DFT results

r2SCAN gives an O atom (bonded to 2 Ga and 1 Zn; 2.96 Å from the defect) at an O vacancy holding two H (charge +2; as one H on metal and a hydroxyl; the missing O was bonded to 2 Ga and 2 Zn; nearest metals Ga at 1.8 Å, Ga at 1.9 Å, Zn at 2.6 Å, Zn at 3.4 Å and Zn at 3.6 Å) in amorphous InGaZnO₄ with a low mass density of 5.24 g cm⁻³ (remark: not checked against measurements; a learned potential made the glass; includes a lasting rearrangement of the glass; without the cell's charged background, about 0.2 eV higher per unit of positive charge; with the core hole its sign may differ) an initial-state contribution to the O 1s binding energy shift from the average over O atoms in the defect-free film of 0.52 eV and a defect-induced initial-state shift in the O 1s binding energy of the same atom of 0.13 eV. transition-state theory on optB88-vdW//r²SCAN+rVV10 gives H2O adsorbed on a full inhibitor layer of hexanethiol (bound by HexSH + OH* → C6H13S* + H2O; 4.2 per nm²) on amorphous HfO₂ surface bearing 6.7 OH groups per nm² (slab cell with a surface area of 1.19 nm²) (remark: r2SCAN+rVV10 missed its lab check on layers' densities and losses; one patch of a glass that a learned potential made) a molecular desorption activation energy from the local Arrhenius slope at 250 °C of 0.55 eV, a lg(k_des/s⁻¹), molecular desorption, T = 150 °C of 9.5, a lg(k_des/s⁻¹), molecular desorption, T = 250 °C of 10.8, a lg(k_des/s⁻¹), molecular desorption, T = 350 °C of 11.6 and a lg(k_des/s⁻¹), molecular desorption, T = 450 °C of 12.2. rev-vdW-DF2//r²SCAN+rVV10 gives the etch step (*CH2)SiF2(CH3) + H2O(g) → *CH3 + SiF2(CH3)(OH)(g) (H2O breaking the last Si-C back bond) on OH-terminated SiO₂(101) (α-cristobalite, single silanols, 4.9 OH nm⁻²) (1.63 nm² slab model) (remark: r2SCAN+rVV10 missed its lab check on barriers) an energy barrier from the adsorbed reactants to the transition state of 2.16 eV, a transition state energy ETS referenced to the free reactants of 1.53 eV and an activation energy of the reverse reaction starting from the adsorbed products of 2.57 eV. harmonic transition-state theory on rev-vdW-DF2 predicts that CNC(CH₂)NC* dissociation into CH₂CNC* and CN* on N-precovered Ru(0001) (3.9 N/nm²) (lateral cell area: 1.02 nm²) (remark: this method missed its lab check on clean surfaces' barriers; the layer rearranges into a higher form than its reference, and a lower one may exist; the search may have missed a lower arrangement of the layer) has a log10 of the forward rate constant in s⁻¹ at 200 °C of 2.6, a log10 of the forward rate constant in s⁻¹ at 300 °C of 4.5, a log10 of the forward rate constant in s⁻¹ at 400 °C of 5.9 and a lg(k_rev/s⁻¹) at 300 °C, site-normalised, unit coverages of 4.9. HSE06 gives Ge on a lattice site complexed with a Cr interstitial in Si (charge +1, spin 5/2, about C2v symmetry, nucleus: Si with 4 Si at 2.33 to 2.35 Å, 4.82 Å from the atom with the most spin, mean of 2 alike) a Voronoi atomic spin population ρ of 0.010 electrons, a site-projected net spin of s character (PAW sphere) of 0.002 electrons and a Nd↑ − Nd↓ in the atom's PAW sphere of 0.002 electrons.